formula & symmetry & theory & remark & ΔE$_{mix}$ vs. P63/mmc SiO$_2$ and P63/mmc TiO$_2$ [meV atom⁻¹] \\
\hline
TiSiO$_4$ & P6$_3$mc & vdW-DF-C09 & doubtful: it includes the strain energy of another functional's geometry & -18.45 \\